With r2SCAN+rVV10, we obtain for a loss peak (mostly the O-H stretch of hydrogen-bonded OH bonded to Si) in the infrared difference spectrum (after less before, reacting groups only, field normal to the surface, 20 cm-1 line width) of the step O-HfCl3* + MeOH → O-HfCl2(OMe)* + HCl (earlier: HfCl4 binds at O-H and loses Cl as HCl) on alpha-cristobalite SiO₂ (101) surface carrying 4.9 × 10¹⁴ single silanols/cm² (1.6 nm² cell) (remark: such values missed their lab check in r2SCAN+rVV10; the product may have lower forms) a harmonic wavenumber of 3634 cm-1.